Calculated properties

At the r2SCAN+rVV10 level, monolayer ZrSe₂ in contact with Ru(101̄0) (remark: the sheet didn't stay whole) shows a unrelaxed work of separation of 1.82 J/m², a spacing of 1.89 Å, a work function of the contact of 4.88 eV and a change of vacuum level on adding the sheet of 0.169 eV.

According to r2SCAN+rVV10, Pt(100) on a TiRe(100) substrate has a work of separation of 5.92 J/m², a shortest distance across of 2.50 Å and a contact potential of 2.36 eV.

According to DFT (r2SCAN), FeSi-type CoGe (remark: the magnetic order is undecided) has a net moment of 0.0 μB/atom.

At the r2SCAN+rVV10 level, NaBiO₃(0001) on an AgI(111)B substrate shows a work of separation of 0.369 J/m², a shortest distance across of 2.40 Å and an interface dipole of -2.32 eV.

According to r2SCAN+rVV10, I41/amd MoB(001) on F-43m GaSb(100) has a shortest distance across of 2.32 Å and an interface dipole of -0.329 eV.

At the r2SCAN+rVV10 with HSE06 band edges level, monoclinic Al₂O₃(100)/HfSe₃(001) shows a valence offset (film less substrate) of -2.17 eV and a conduction offset (film less substrate) of 3.65 eV.

At the r2SCAN+rVV10 level, Al(111) on a Ca₂Ge(001) substrate shows a shortest distance across of 2.55 Å and an interface dipole of 1.40 eV.

At the r2SCAN+rVV10 level, La₂Zr₂O₇(110) on a K₃AuO(110) substrate shows a work of separation of 0.991 J/m², a shortest distance across of 2.12 Å and an interface dipole of 1.23 eV.

According to r2SCAN+rVV10 with HSE06 band edges, monolayer ZrNCl in contact with TaC(100) (remark: this method failed a lab check: a barrier's change between two contacts, against spectra) has an electron barrier of 0.0317 eV and a hole barrier of 2.85 eV.

At the r2SCAN+rVV10 level, VN(100) on a Ba₃P₂O₈(0001) substrate (remark: this method failed a lab check: work of separation) shows a work of separation of 0.434 J/m².

At the r2SCAN+rVV10 level, BaNbO₃(100) on an YZn(100) substrate, coincidence cell 3 shows a work of separation of 2.49 J/m², a shortest distance across of 2.40 Å and a contact potential of -0.787 eV.

At the r2SCAN+rVV10 with HSE06 band edges level, Bi₂OS₂(001)/CaGa₂As₂(101̄4) shows a valence offset (film less substrate) of -1.64 eV and a conduction offset (film less substrate) of -1.10 eV.

According to DFT (r2SCAN), the (110) surface of Fe2MnGe (Fm-3m) has a surface energy of 1.7 J/m2.

According to r2SCAN+rVV10, Ni₅Ge₃(100) on a Mg₂Ge(110) substrate has a shortest distance across of 2.31 Å and an interface dipole of 0.982 eV.

At the r2SCAN+rVV10 with HSE06 band edges level, CaTiO₃(010)/MgIn₂S₄(100) shows a valence offset (film less substrate) of -1.21 eV and a conduction offset (film less substrate) of -0.0139 eV.

According to r2SCAN+rVV10, TiTe₂(0001) on a NbO₂(101) substrate (remark: this method failed a lab check: work of separation) has a work of separation of 0.644 J/m².

According to DFT (r2SCAN), Cr₃Ag on a-ZrO₂ (remark: a learned potential made the glass) has a work function of the parted electrode of 3.92 eV and a unrelaxed work of separation of 1.26 J/m².

At the r2SCAN+rVV10 level, BaNiF₆(112̄0) on a WSe₂(0001) substrate shows a work of separation of 0.380 J/m², a shortest distance across of 2.83 Å and an interface dipole of 2.04 eV.

According to DFT (r2SCAN), Hf2CN (P4/mmm) has a volume of 12 Å³/atom.

According to r2SCAN+rVV10 with HSE06 band edges, monolayer α-In₂Se₃ (octahedral In down) in contact with Cr(100) (remark: the sheet didn't stay whole; this method failed a lab check: a barrier's change between two contacts, against spectra) has an electron barrier of 0.241 eV and a hole barrier of 1.30 eV.

According to r2SCAN+rVV10 with HSE06 band edges, a HfSiS(001)/InP(110) stack (remark: this method failed a lab check: a barrier's change between two metals on one substrate) has an electron barrier of 0.470 eV and a hole barrier of 0.912 eV.

At the r2SCAN+rVV10 with HSE06 band edges level, a Mo(110)/MgF₂(100) stack (remark: this method failed a lab check: a barrier's change between two metals on one substrate) shows an electron barrier of 2.79 eV and a hole barrier of 6.84 eV.

At the r2SCAN+rVV10 with HSE06 band edges level, AlGa₃N₄(010) [wurtzite (11-20)]/Ta₃N₅(110) shows a valence offset (film less substrate) of -0.0728 eV and a conduction offset (film less substrate) of 1.42 eV.

According to r2SCAN+rVV10, Fm-3m Al(110) on P212121 Ag2GeO3(010), fit 3 (remark: this method failed a lab check: work of separation) has a work of separation of 2.72 J/m².

According to r2SCAN+rVV10, I41/amd BaCu2O2(001) on P4mm BaTiO3(100) has a work of separation of 2.59 J/m², a shortest distance across of 1.87 Å and an interface dipole of -2.34 eV.

According to r2SCAN+rVV10 with HSE06 band edges, Pm-3m ScAl3(110) on Cc Cu2GeSe3(010) (remark: this method failed a lab check: a barrier's change between two metals on one substrate) has an electron barrier of 0.0255 eV and a hole barrier of 0.458 eV.

According to DFT (r2SCAN), HfPtZn₂ (Cmcm, no. 63) has a bulk modulus of 144 GPa.

According to r2SCAN+rVV10, InGaP₂(100) [zincblende (110)] on a SrTiO₃(110) substrate has a work of separation of 1.19 J/m², a shortest distance across of 2.21 Å and an interface dipole of 1.11 eV.

At the r2SCAN+rVV10 with HSE06 band edges level, Fm-3m YB12(111) on P63/mmc SrIn2P2(0001) (remark: this method failed a lab check: a barrier's change between two metals on one substrate) shows an electron barrier of 1.15 eV and a hole barrier of -0.149 eV.

According to r2SCAN with hybrid band edges, a-Ta₀.₇Si₀.₃O₂.₃₅ on top of GaN (remark: a learned potential made the glass; this method failed a lab check: barrier for electrons) has an electron barrier of 1.46 eV.

At the HSE06 with spin–orbit coupling level, the In₀.₅Ga₀.₅As–In₀.₈₇₅Ga₀.₁₂₅P heterointerface grown on InP(001) shows an electron barrier from the first layer into the second of 0.304 eV, a hole barrier from the first layer into the second of 0.390 eV, a calculated first layer's gap of 0.652 eV and a calculated second layer's gap of 1.35 eV.

According to r2SCAN+rVV10, Li(110) on a FeSn(101̄0) substrate, coincidence cell 2 has a work of separation of 1.81 J/m², a shortest distance across of 2.64 Å and a contact potential of -1.02 eV.